First-principles data

Within r2SCAN+D3(BJ), Al₃BP₄ (space group Amm2, No. 38) (using the Ga₃BP₄ cell parameters) is found to have a theoretical band gap Eg of 1.28 eV. ordered Hf₀.₇₅Ti₀.₂₅S₂ (space group C2/m, No. 12) was studied in GW (G0W0@r2SCAN), where its theoretical band gap Eg equals 1.11 eV.